1. O26 Si4 Sr3 Ta6 [P-62m]: r2SCANh net spin moment 0.0 μ_B/atom
2. Bi1 La1 Mg1 O1 [P4/nmm]: HSE06 hybrid DFT theoretical band gap 1.1 eV
3. YMnFe4 [F-43m]: r2SCAN meta-GGA theoretical band gap 0.0 eV
4. ordered Mg0.5Zn0.5O [Pna2_1]: r2SCAN meta-GGA atomic volume 12 Å^3/atom
5. MgTi3N4 [Cmmm]: r2SCAN meta-GGA net spin moment 0.0 μ_B/atom
6. Ac1 Cd1 Ga3 [I-4m2]: r2SCAN meta-GGA K_0 67 GPa
7. GaHf5N8 [F-43m]: GGA-PBEsol (remark: the magnetic order is undecided) net spin moment 0.0 μ_B/atom
8. Pd3Pt2In3 [Cmmm], start: r²SCAN: G0W0 from r2SCAN G0W0 quasiparticle lifetime of electrons 2 eV above the Fermi level 11.2 fs, G0W0 electron inelastic scattering length at 2 eV 11.9 nm, G0W0 quasiparticle lifetime of holes 2 eV below the Fermi level 11.1 fs, hole λ_inel (2 eV, G₀W₀) 2.0 nm, G0W0 electron inelastic scattering length at 5 eV 2.9 nm
9. In2 N4 Sn1 Zn1 [Pmn2_1]: r2SCAN+rVV10 formation energy per atom -0.1 eV/atom
10. LiTaN2 [I-42d], (100) surface: r2SCAN meta-GGA ionization potential (IP) 3.9 eV
11. Mg3 Se2 Te1 [Cc]: r2SCAN+rVV10 r2SCAN Boltzmann-transport lattice thermal conductivity κ_l along the best-conducting direction at 300 K 10.28 W/(m K)
12. P1 Si1 [P4_2/m], temperature: 300, carriers: holes, doping: 19: r2SCAN meta-GGA effective polar-mode energy E_po 40 meV, AMSET input longitudinal modulus 114 GPa
13. Co1 Ga8 Ni1 [I4/mmm]: r2SCAN meta-GGA net spin moment 0.0 μ_B/atom
14. Cr1 Li1 O2 [Pnma]: r2SCAN meta-GGA shear modulus 110 GPa, E 270 GPa
15. In1 P1 Si2 [Pmn2_1]: r2SCAN+rVV10 formation energy per atom -0.1 eV/atom
16. Mg1 Mo2 N3 [P6_3/mmc]: anisotropic Eliashberg theory in r2SCAN anisotropic Migdal–Eliashberg critical temperature T_c calculated with r²SCAN 6.6 K
17. F6 Sn1 Tl1 [R-3]: r2SCAN meta-GGA crystal density 5.59 g/cm3, formation energy with respect to competing phases 75 meV atom⁻¹, atomization energy per atom 3.70 eV/atom, density of states at the Fermi level 0.06 per eV per atom
18. Ga1 K1 S2 [C2/c], (0 0 1) face: r2SCAN+rVV10 ionization potential (IP) 5.6 eV
19. C1 V2 [P4_2/mnm], (1 1 0) face: r2SCAN meta-GGA workfunction 3.4 eV
20. Al3 S6 Si1 [P-6]: r2SCAN meta-GGA K_0 27 GPa
21. Os4 Re1 Ti5 [R-3m]: r2SCAN meta-GGA formation energy per atom -0.7 eV/atom
22. Cd1 Sb2 [P2_1/c]: Boltzmann equation in r2SCAN+rVV10 ratio of coherence conductivity κ_c to total lattice thermal conductivity κ_L at 300 K (BTE with the r2SCAN functional) 4.05 %, lattice thermal conductivity anisotropy ratio κ_max/κ_min at 300 K (BTE, r2SCAN) 1.45, lowest principal lattice thermal conductivity at 300 K from the phonon Boltzmann equation with r2SCAN force constants 2.22 W/(m K), ⟨Γ/ω⟩ (phonon BTE, r2SCAN, 300 K) 2.03 %, direction-averaged lattice contribution to the thermal conductivity at 300 K from Boltzmann transport theory at the r2SCAN level 2.63 W/(m K)
23. Dy6 Hf1 Mg1 S14 Sc2 [P2/m], compare: mixture: GGA-PBEsol (remark: 4f levels left out) V_PBEsol 20.42 Å^3/atom, E_form at the PBEsol level -2.003 eV/atom
24. ordered DyAlTe0.5Se2.5 [Amm2]: r2SCAN+D4 K_0 79 GPa